Simulation summary

According to r2SCAN on HSE06 geometries, the yttrium–copper complex (Y_Hf–Cuᵢ) in monoclinic hafnium oxide (charge -1, spin 1/2, about C1 symmetry, nucleus: Cu with 3 O at 1.94 to 2.19 Å and 4 Hf at 2.57 to 2.75 Å, part of the defect and with the most spin) (remark: transition-metal guests' couplings missed their lab check; this charge is never the stable one) has a copper-63 isotropic hyperfine parameter of 2123 MHz and an anisotropic part (A∥ − A_iso)/2 of the ⁶³Cu hyperfine interaction of 39.6 MHz.